Calculated properties

DFT-PBEsol predicts that a single Mo adatom at a triangular-microfacet step edge (B step) on the (0001) face of Ti (remark: the same calculation in r2SCAN+rVV10 missed its lab check on barriers; the adatom is metastable, as it's lower once it enters or rearranges the surface; it may sink or react before it hops; a lower route may have been missed; the program warned about an electronic state) has a barrier for descending the step by a hop, from its upper edge of 1.892 eV.